Compound  Case  Theory  Seebeck coefficient at 600 K (doping 1e+18 per cm³) [μV/K]  Seebeck coefficient at 600 K (doping 1e+19 per cm³) [μV/K]  Seebeck coefficient at 600 K (doping 1e+20 per cm³) [μV/K]
weberite-type calcium pyroantimonate  electrons in the conduction band  HSE06+SOC  -445  -251  -92